Compound & Space group & Theory & Density of states within about 0.4 eV of the Fermi level [states/eV per atom] \\
\hline
VNb2CN2 & Amm2 & PBEsol & 0.487 \\